DFT results

According to r2SCAN, alpha-sodium aluminum dioxide has a highest phonon frequency of 825 cm-1, a highest longitudinal phonon frequency at gamma of 824 cm-1, a mean phonon frequency of 415 cm-1, a Debye temperature of the mean phonon frequency of 796 K, a widest phonon gap of 0 cm-1 and a zero point energy of 77.2 meV/atom.